Computed values

We ran harmonic transition-state theory on optB88-vdW//rev-vdW-DF2 on C$_{2}$H$_{2}$* → 2 CH* on Al/Rh-terminated RhAl(110) (remark: the same calculation in rev-vdW-DF2 missed its lab check on barriers) and found that its log10 of the forward rate constant in s⁻¹ (200 °C) is -7.6, its log10 of the forward rate constant in s⁻¹ (300 °C) is -4.0, its log10 of the forward rate constant in s⁻¹ (400 °C) is -1.4, its log10 of the backward rate constant in s⁻¹ (300 °C, per site at unit coverages) is 6.4 and its log10 of the reaction probability per collision from the gas (300 °C) is -1.7. When Si$_{2}$H$_{6}$* dissociation to 2 SiH$_{3}$* on Mo(110) pre-covered with 10.7 F atoms/nm² (in-plane cell area 1.12 nm²) is calculated with harmonic transition-state theory on rev-vdW-DF2 (remark: this method missed its lab check on clean surfaces' barriers; the layer rearranges into a higher form than its reference, and a lower one may exist; an adsorbed state may be short-lived; it may split as it lands; the layer has a lower arrangement that the search missed; only an estimate, as no saddle converged; further bonds break past the saddle), the log10 of the forward rate constant in s⁻¹ (200 °C) is 8.9, the log10 of the forward rate constant in s⁻¹ (300 °C) is 9.3 and the log10 of the forward rate constant in s⁻¹ (400 °C) is 9.5. We ran harmonic transition-state theory on optB88-vdW//rev-vdW-DF2 on the surface reaction SiClCH3(a) → CH3(a) + SiCl(a) over Si-terminated IrSi(011) (axes b < a < c) (remark: the same calculation in rev-vdW-DF2 missed its lab check on barriers) and found that its log10 of the forward rate constant in s⁻¹ (200 °C) is 2.6, its log10 of the forward rate constant in s⁻¹ (300 °C) is 4.4, its log10 of the forward rate constant in s⁻¹ (400 °C) is 5.7 and its log10 of the backward rate constant in s⁻¹ (300 °C, per site at unit coverages) is 5.2. When the reaction cyclo[C(CC)CCHCHCH]* → cyclo[CCCHCHCH]* + C2* on Al/Ir-terminated IrAl(110) is calculated with harmonic transition-state theory on RPBE//rev-vdW-DF2 (remark: a much lower path may exist), the log10 of the forward rate constant in s⁻¹ (200 °C) is -4.0, the log10 of the forward rate constant in s⁻¹ (300 °C) is -1.0, the log10 of the forward rate constant in s⁻¹ (400 °C) is 1.1 and the log10 of the backward rate constant in s⁻¹ (300 °C, per site at unit coverages) is 0.5. We ran harmonic transition-state theory on optB88-vdW//rev-vdW-DF2 on the reaction cyclo[C(C(CH)(CH2))CH(O)CHC(C)CHCH]* → cyclo[C(C(C)(CH2))CH(O)CHC(C)CHCH]* + H* on Ru(0001) (remark: the same calculation in rev-vdW-DF2 missed its lab check on barriers) and found that its log10 of the forward rate constant in s⁻¹ (200 °C) is 8.5, its log10 of the forward rate constant in s⁻¹ (300 °C) is 9.3, its log10 of the forward rate constant in s⁻¹ (400 °C) is 9.8 and its log10 of the backward rate constant in s⁻¹ (300 °C, per site at unit coverages) is 7.0. We ran harmonic transition-state theory on rev-vdW-DF2 on the formation of CH$_{3}$NCH$_{2}$* and H* from N(CH$_{3}$)$_{2}$* on the Mo/N-terminated β-Mo$_{2}$N(001) slab (remark: this method missed its lab check on barriers) and found that its log10 of the forward rate constant in s⁻¹ (200 °C) is 8.9, its log10 of the forward rate constant in s⁻¹ (300 °C) is 9.6, its log10 of the forward rate constant in s⁻¹ (400 °C) is 10.0 and its log10 of the backward rate constant in s⁻¹ (300 °C, per site at unit coverages) is 2.2. When the reaction Rh(acac)(CO)* → Rh(acac)* + CO* on Rh(111) (acac: acetylacetonate) is calculated with harmonic transition-state theory on rev-vdW-DF2 (remark: this method missed its lab check on barriers), the log10 of the forward rate constant in s⁻¹ (200 °C) is 7.7, the log10 of the forward rate constant in s⁻¹ (300 °C) is 8.7, the log10 of the forward rate constant in s⁻¹ (400 °C) is 9.4 and the log10 of the backward rate constant in s⁻¹ (300 °C, per site at unit coverages) is 12.1. When splitting of chemisorbed TaI$_{3}$ into adsorbed TaI$_{2}$ and an iodine adatom on Si-terminated TaSi$_{2}$(10$\bar{1}$2) is calculated with harmonic transition-state theory on RPBE//rev-vdW-DF2 (remark: the surface itself rearranges), the log10 of the forward rate constant in s⁻¹ (200 °C) is 9.3, the log10 of the forward rate constant in s⁻¹ (300 °C) is 9.9, the log10 of the forward rate constant in s⁻¹ (400 °C) is 10.4 and the log10 of the backward rate constant in s⁻¹ (300 °C, per site at unit coverages) is 13.1. We ran harmonic transition-state theory on optB88-vdW//rev-vdW-DF2 on the reaction Rh(Cp)* → Rh* + (Cp)* on Si-terminated MnP-type RhSi(011) (axes b < a < c) (remark: the same calculation in rev-vdW-DF2 missed its lab check on barriers; DFT didn't follow the whole path) and found that its log10 of the forward rate constant in s⁻¹ (200 °C) is -5.7, its log10 of the forward rate constant in s⁻¹ (300 °C) is -2.6, its log10 of the forward rate constant in s⁻¹ (400 °C) is -0.4 and its log10 of the backward rate constant in s⁻¹ (300 °C, per site at unit coverages) is 7.5. When the elementary step CH$_{3}$C(CH$_{3}$)OH* + * → CH$_{3}$C(CH$_{2}$)OH* + H* on Ni(111) is calculated with harmonic transition-state theory on rev-vdW-DF2 (remark: this method missed its lab check on barriers), the log10 of the forward rate constant in s⁻¹ (200 °C) is 8.3, the log10 of the forward rate constant in s⁻¹ (300 °C) is 9.1, the log10 of the forward rate constant in s⁻¹ (400 °C) is 9.8 and the log10 of the backward rate constant in s⁻¹ (300 °C, per site at unit coverages) is 4.4. We ran harmonic transition-state theory on rev-vdW-DF2 on SiH$_{3}$OC(CH$_{3}$)(CHC(CH$_{3}$)(O))(ads) → SiH$_{2}$OC(CH$_{3}$)(CHC(CH$_{3}$)(O))(ads) + H(ads) on Ir(111) (remark: this method missed its lab check on barriers; a lower, chelated state may have been missed; the barrier may be far too high, as the path may not begin at the reactant's lowest pose; it probably has a faster way to split; no saddle was found on the path; further bonds break past the saddle) and found that its log10 of the forward rate constant in s⁻¹ (200 °C) is 7.2, its log10 of the forward rate constant in s⁻¹ (300 °C) is 8.5 and its log10 of the forward rate constant in s⁻¹ (400 °C) is 9.4. When the reaction Ti(N(CH3)2)3(Cp)* + H* → Ti(N(CH3)2)2(Cp)* + HN(CH3)2* on Al-terminated Al3Ti(110) is calculated with harmonic transition-state theory on optB88-vdW//rev-vdW-DF2 (remark: the same calculation in rev-vdW-DF2 missed its lab check on barriers; a lower path, on which other bonds change too, may exist; only an estimate, as no saddle converged), the log10 of the forward rate constant in s⁻¹ (200 °C, per site at unit coverages) is -2.5, the log10 of the forward rate constant in s⁻¹ (300 °C, per site at unit coverages) is 0.2, the log10 of the forward rate constant in s⁻¹ (400 °C, per site at unit coverages) is 2.1 and the log10 of the backward rate constant in s⁻¹ (300 °C, per site at unit coverages) is -8.7.